Computed values

Ca2MgPAs (space group Cmc21) by GGA-PBEsol -> K0 50 GPa
MoPt4 (space group I4/mmm) by MACE-MPA-0 (machine-learned potential) -> K0 254 GPa
HfMo3 (space group Immm) by r²SCAN -> K0 214 GPa
Sr2Ni2Pd4Sn (space group C2) by r²SCAN -> K0 96 GPa
Ta3MoAs3P (space group Cm) by PET-MAD-S 1.6 (machine-learned potential) -> K0 167 GPa
Ta5Mn4Fe (space group P4/mmm) by GGA-PBEsol -> K0 257 GPa
SrTaNO2 (space group I4cm) by r²SCAN -> K0 144 GPa
HfSi4Ge2C7 (space group Cm) by PET-OMAD-S (machine-learned potential) -> K0 188 GPa